Computed values

RhTe (P4/nmm)
functional: r2SCAN
width of the spectral range with hyperbolic behavior: 0.00 eV
C*: 3
perceptual lightness L*: 75
a* value: 3
b* value: 1
minimum ħω_p over polarizations: 3.11 eV

Ag$_4$Mg$_2$Ba (I4/mmm)
functional: r2SCAN
width of the spectral range with hyperbolic behavior: 0.00 eV
C*: 8
perceptual lightness L*: 86
a* value: 6
b* value: 5
minimum ħω_p over polarizations: 3.98 eV

Be$_4$Cu$_3$Ni (I4/mmm)
functional: r2SCAN
width of the spectral range with hyperbolic behavior: 0.00 eV
C*: 15
perceptual lightness L*: 89
a* value: 4
b* value: 15
minimum ħω_p over polarizations: 8.28 eV

Al$_5$Cu (Cmcm)
functional: r2SCAN
width of the spectral range with hyperbolic behavior: 0.00 eV
C*: 1
perceptual lightness L*: 95
a* value: 0.00
b* value: 0.0
minimum ħω_p over polarizations: 7.50 eV

Ti$_3$Mg$_6$C$_2$O$_7$ (P$\bar{3}$m1)
functional: r2SCAN
width of the spectral range with hyperbolic behavior: 0.70 eV
C*: 7
perceptual lightness L*: 44
a* value: 1
b* value: 7
minimum ħω_p over polarizations: 0.00 eV

Al$_4$Zr$_5$ (P6$_3$/mcm)
functional: r2SCAN
width of the spectral range with hyperbolic behavior: 0.00 eV
C*: 5
perceptual lightness L*: 77
a* value: 1
b* value: 5
minimum ħω_p over polarizations: 2.19 eV

MnTe$_2$ (P$\bar{3}$m1)
functional: r2SCAN
width of the spectral range with hyperbolic behavior: 0.00 eV
C*: 6
perceptual lightness L*: 74
a* value: 4
b* value: 5
minimum ħω_p over polarizations: 3.85 eV

Ga$_2$In$_5$ (Ibam)
functional: r2SCAN
width of the spectral range with hyperbolic behavior: 0.00 eV
C*: 0.0
perceptual lightness L*: 96
a* value: 0.00
b* value: 0.0
minimum ħω_p over polarizations: 6.33 eV

hexagonal close-packed Al
functional: r2SCAN
width of the spectral range with hyperbolic behavior: 0.00 eV
C*: 0.0
perceptual lightness L*: 98
a* value: 0.00
b* value: 0.0
minimum ħω_p over polarizations: 12.44 eV

HgMg$_2$ (P4/nmm)
functional: r2SCAN
width of the spectral range with hyperbolic behavior: 0.00 eV
C*: 4
perceptual lightness L*: 93
a* value: -3
b* value: 3
minimum ħω_p over polarizations: 6.78 eV

WSnO$_4$ (P2$_1$/c)
functional: r2SCAN
width of the spectral range with hyperbolic behavior: 0.00 eV
C*: 16
perceptual lightness L*: 51
a* value: 0.00
b* value: 16
minimum ħω_p over polarizations: 0.21 eV

In$_4$Zn$_{12}$MgNa$_{12}$Ge$_{16}$ (I$\bar{4}$3m)
functional: r2SCAN
width of the spectral range with hyperbolic behavior: 0.00 eV
C*: 5
perceptual lightness L*: 78
a* value: 5
b* value: 1
minimum ħω_p over polarizations: 1.89 eV

Ti2Ta2N5 (C2/m)
functional: r2SCAN
width of the spectral range with hyperbolic behavior: 0.00 eV
C*: 27
perceptual lightness L*: 70
a* value: 14
b* value: 23
minimum ħω_p over polarizations: 3.88 eV

Ga$_6$Pt$_2$Pd (P$\bar{3}$m1)
functional: r2SCAN
width of the spectral range with hyperbolic behavior: 0.00 eV
C*: 27
perceptual lightness L*: 87
a* value: 0.00
b* value: 27
minimum ħω_p over polarizations: 7.58 eV

Co$_3$GeSi$_5$ (Cmce)
functional: r2SCAN
width of the spectral range with hyperbolic behavior: 0.00 eV
C*: 10
perceptual lightness L*: 62
a* value: 5
b* value: -8
minimum ħω_p over polarizations: 2.73 eV

Nb$_2$N$_3$ (Pnma)
functional: r2SCAN
width of the spectral range with hyperbolic behavior: 0.00 eV
C*: 1
perceptual lightness L*: 69
a* value: 0.00
b* value: -1
minimum ħω_p over polarizations: 1.67 eV